| formula | system | method | remark | E(+2/+1) − Ev, orthorhombic Hf0.5Zr0.5O2 [eV] |
|---|---|---|---|---|
| O vacancy near the interface of orthorhombic Hf0.5Zr0.5O2(100) on amorphous Al2O3 | 0.7 Å into the amorphous Al2O3 from interface 1 | TASK | one site in one model; a lower structure may be missing; the same calculation in HSE06 missed its lab check | 3.94 |